PBEsol ΔSCF on r²SCAN+rVV10 geometries predicts that a surface Ru atom (bonded to O and 9 Ru, and to C of the adsorbate; 1.0 Å below the adsorbate-free surface's top heavy atom; one of 2 alike) beside reacted AlMe3 (split into C2H6Al (on O and Ru) and CH3 (on Ru)) on Ru(0001), with a quarter layer of O in hcp hollows (2×2) (coverage 0.99 per nm²) (remark: its lab check passed, but had no case like this; other products may be lower) has an E_B(Ru 3d5/2) (E_F = 0, calibrated to one experimental line) of 280.10 eV and a ΔE_B(Ru 3d5/2) relative to the substrate line of 0.10 eV. r²SCAN ΔSCF on r²SCAN+rVV10 geometries gives a surface Ru atom (bonded to 6 Al and 4 Ru, and to O of the adsorbate; level with the adsorbate-free surface's top heavy atom) beside intact adsorbed Si(OEt)4 on bare RuAl(110) (coverage 1.00 per nm²) (remark: its lab check passed, but had no case like this; its calibration, in a metal, may not carry over; at best metastable, as a reacted form is lower) an E_B(Ru 3d5/2) (E_F = 0, calibrated to one experimental line) of 278.71 eV.